[HSE06] Si2C3H6 [Fd-3m, No. 227]: energy of formation = -0.2 eV per atom
[r2SCAN] MgAl3ON3 [Pmn21]: energy of formation = -1.9 eV per atom
[r²SCAN+rVV10] LiCu3Bi8Te2 [R-3m, No. 166]: energy of formation = -0.1 eV per atom
[r²SCAN+rVV10] Sc3As2S [Immm]: energy of formation = -1.8 eV per atom
[r2SCAN] KYF4 [P4/mmm]: energy of formation = -4.0 eV per atom
[r2SCAN] Ag2PdO3 [P63cm, No. 185]: energy of formation = -0.3 eV per atom
[r²SCAN+U] Ti2Nb7O9 [P4/mmm, No. 123]: energy of formation = -2.4 eV per atom
[r2SCAN] AlSiP3 [Pnma]: energy of formation = -0.4 eV per atom